DFT results

Calculations on the reaction Si-N + CH3OH → Si-OCH3 + H-N of one molecule with one Si-N bond in hydrogenated amorphous silicon carbonitride (SiCN:H) with 39% H (modelled as Si36N22C28H54) (at one 1.79 Å bond picked for a low product, with the attacked Si bonded to 4 N, and the leaving N to 3 Si at angles of 112° and 127° to the bond) with rev-vdW-DF2 on r2SCAN+rVV10 geometries (remark: not checked against measurements; the glass is a bond-switching model) yield an energy of the molecular precursor state relative to the gas-phase molecule plus the empty glass of -0.50 eV.